First-principles data

GGA-PBEsol predicts that Lu2CoRu5B4 [Cmmm] has an average DOS within approximately ±0.4 eV of the Fermi level of 0.643 states/eV per atom and an E$_{mix}$ (ref. LuCo$_3$B$_2$ and LuRu$_3$B$_2$, both P6/mmm) of 14.86 meV/atom.

GGA-PBE gives a neutral Mn vacancy (VMn) in TiMn$_2$B$_6$ [No. 166] (36 atoms per supercell) an average DOS within approximately ±0.4 eV of the Fermi level of 0.366 states/eV per atom, a spin polarization P close to the Fermi level of 4.64 %, a net spin magnetic moment per cell of 12.61 μB and a highest spin magnetic moment among all atomic sites of 2.139 μB.

GGA-PBEsol predicts that a neutral Lu vacancy (VLu) in cubic LuH$_2$ (24 atoms per supercell) (remark: doubtful: the average over energy may be far from the value at the Fermi level itself, and can even change the other way) has an average DOS within approximately ±0.4 eV of the Fermi level of 0.184 states/eV per atom.

GGA-PBEsol predicts that Al substituting for Si (site 5 of 5) in Ti4GeSi7 [C2] (7.14% Al) has an average DOS within approximately ±0.4 eV of the Fermi level of 0.407 states/eV per atom.

r2SCAN+D3(BJ) gives HfZrS3Te [P3m1] (remark: doubtful) an average DOS within approximately ±0.4 eV of the Fermi level of 0.141 states/eV per atom.

LDA predicts that F-site C (CF) in anti-CdI2-type Ag$_2$F (C doping level: 25%) (remark: doubtful) has an average DOS within approximately ±0.4 eV of the Fermi level of 0.385 states/eV per atom.

r²SCAN gives CoAl [No. 164] an average DOS within approximately ±0.4 eV of the Fermi level of 0.623 states/eV per atom, a spin polarization P close to the Fermi level of -51.85 % and a highest spin magnetic moment among all atomic sites of 2.084 μB.

SCAN gives rock salt NbC an average DOS within approximately ±0.4 eV of the Fermi level of 0.355 states/eV per atom.

r2SCAN+D3(BJ) gives a neutral S vacancy (site 7 of 8) in NbW2MoS8 [P3m1] (36-atom cell) an average DOS within approximately ±0.4 eV of the Fermi level of 0.231 states/eV per atom.

GGA-PBEsol gives LaZnO$_2$ [No. 123] an average DOS within approximately ±0.4 eV of the Fermi level of 0.253 states/eV per atom.

GGA-PBE predicts that Si5C4Ge [Cm] has an average DOS within approximately ±0.4 eV of the Fermi level of 0.098 states/eV per atom.

SCAN predicts that BaYCu2O5 [P4/mmm] has an average DOS within approximately ±0.4 eV of the Fermi level of 0.426 states/eV per atom.